Sc2O (R-3m) was studied in r²SCAN, where its magnetic moment equals 0.00 μB per atom. Within r²SCAN, AcCmO3 (Pnma) is found to have a shear modulus of 53 GPa and a Young's modulus of 140 GPa. Ba8LaFe (P-3m1) was studied in GGA-PBEsol, where its density equals 4.41 g/cm³ and its states at Fermi level equals 1.50 per eV per atom. Cu5F14 (P-1) was studied in r²SCAN, where its density equals 4.62 g/cm³ and its cohesive energy equals 3.34 eV/atom. ordered Ca2Mg0.5Cd0.5P2 (Cm) was studied in HSE, where its magnetic moment equals 0.00 μB per atom. Within PBEsol+DMFT at 600 K, paramagnetic, BaCoF4 (Cmc21) (double counting: following, kelvin: 600) is found to have a gap of the paramagnet by DMFT of 5.9 eV, a paramagnet's largest lasting local moment along one axis by DMFT of 2.9 μB and a largest instantaneous local moment along one axis by DMFT of 2.94 μB. Within r²SCAN, CsCr3As3 (P21/m) (NM calculation) is found to have a formation energy of -0.19 eV per atom. Os4Be2Si3 (I4mm) was studied in r²SCAN, where its magnetic moment equals 0.00 μB per atom. Gd4ZnAl (Pmc21) was studied in GGA-PBE, where its density equals 7.43 g/cm³, its energy above competing phases equals 13 meV/atom, its cohesive energy equals 3.46 eV/atom and its states at Fermi level equals 1.17 per eV per atom. KLiB2O3F2 (R32) was studied in r²SCAN, where its volume equals 10.9 Å³ per atom. BiFe3O6 (R3) was studied in r2SCAN+U, where its density equals 6.91 g/cm³ and its energy above competing phases equals 73 meV/atom. Within r²SCAN, Sr5Fe2O9 (I4/mmm) is found to have a formation energy of -2.56 eV per atom.